## Cd2P3I (space group C2/c)
HSE06 results
formation energy per atom: -0.34 eV per atom

## InZnZr4 (space group #12)
HSE06 results
remark: doubtful: it includes the strain energy of another functional's geometry
formation energy per atom: -0.21 eV per atom

## Ni5As2 (space group #72)
BEEF-vdW results
remark: doubtful: it includes the strain energy of another functional's geometry
formation energy per atom: -0.20 eV per atom
lab value: Ni5As2 (P63cm): formation enthalpy = -251.1 kJ/mol, or -0.37178 eV/atom (single crystal, 298.15 K)

## WS3 (space group P4/nmm)
PBEsol results
formation energy per atom: -0.07 eV per atom

## Pd3Ti2ZrGeSi2 (space group #8)
WC results
remark: doubtful: it includes the strain energy of another functional's geometry
formation energy per atom: -0.72 eV per atom

## enargite-type copper thiophosphate
MACE-MPA-0+D3(BJ) (machine-learned potential) results
formation energy per atom: -0.35 eV per atom

## HfSn2S3Se3 (space group R3)
r²SCAN+D3(BJ) results
formation energy per atom: -0.86 eV per atom

## magnesium thioaluminate (space group #121)
TM results
formation energy per atom: -1.22 eV per atom

## LiO2 (space group Pbca)
HSE06 results
formation energy per atom: -0.82 eV per atom

## Zr2CrN3 (space group Immm)
optPBE-vdW results
remark: doubtful: it includes the strain energy of another functional's geometry
formation energy per atom: -1.40 eV per atom

## Os3RuP2O10 (space group #12)
r2SCAN results
formation energy per atom: -1.17 eV per atom

## BiSbTe3 (space group #160), ultrathin sheet, 1-layer
PET-OMAD-S+D3(BJ) (machine-learned potential) results
formation energy per atom: -0.02 eV per atom

## bismuth trifluoride (space group #63)
LDA results
remark: doubtful: it includes the strain energy of another functional's geometry
formation energy per atom: -2.63 eV per atom
lab value: BiF3 (phase not stated): formation enthalpy = -900 kJ/mol (298 K)

## ZrTaSn2Se8 (space group P2/m)
MACE-MPA-0 (machine-learned potential) results
remark: doubtful: it includes the strain energy of another functional's geometry
formation energy per atom: -0.68 eV per atom

## alpha-lead dioxide (space group #60)
MACE-MPA-0 (machine-learned potential) results
formation energy per atom: -0.99 eV per atom
lab value: formation enthalpy = -265.77 kJ/mol (α, orthorhombic, 298 K)

## NbW2TiO8 (space group #65)
r2SCAN results
formation energy per atom: -2.53 eV per atom

## Cd3ZnMg4S8 (space group #1)
PET-OMat-S (machine-learned potential) results
formation energy per atom: -1.05 eV per atom

## TiHfTe3 (space group #11)
SOGGA results
formation energy per atom: -0.78 eV per atom

## ZrY2Mg6 (space group #191)
PET-OMat-S (machine-learned potential) results
formation energy per atom: -0.01 eV per atom

## Al5Cu4Rh (space group #83)
HSE06 results
remark: doubtful: it includes the strain energy of another functional's geometry
formation energy per atom: -0.45 eV per atom

## Ti2Hf5C3N4 (space group #160)
r2SCAN results
formation energy per atom: -1.55 eV per atom

## Ca3Tl4Al2 (space group C2/m)
r2SCAN results
formation energy per atom: -0.31 eV per atom

## AlPtFeHf (space group #216)
r2SCAN results
formation energy per atom: -0.70 eV per atom

## ordered Ta0.6Nb0.4C (space group #71)
r²SCAN+rVV10 results
formation energy per atom: -0.74 eV per atom

## Al2Ga3InN4P2 (space group #5)
r2SCAN results
formation energy per atom: -0.53 eV per atom

## CoNi5 (space group P4/mmm)
r2SCAN results
remark: doubtful: it includes the strain energy of another functional's geometry
formation energy per atom: -0.01 eV per atom

## NbW3Co4Ge4 (space group Pm)
PBEsol results
formation energy per atom: -0.20 eV per atom

## Al4Ni2PtIr (space group #107)
LDA results
remark: doubtful: it includes the strain energy of another functional's geometry
formation energy per atom: -0.82 eV per atom

## Hg4N2ICl (space group P63/mmc)
r2SCAN results
formation energy per atom: 0.10 eV per atom

## InSeO3F (space group #11)
r2SCAN results
formation energy per atom: -1.56 eV per atom

## Ag2MgSiTe4 (space group #121)
LDA results
remark: doubtful: it includes the strain energy of another functional's geometry
formation energy per atom: -0.19 eV per atom

## BeP2 (space group P41212)
PET-OMat-S (machine-learned potential) results
formation energy per atom: -0.33 eV per atom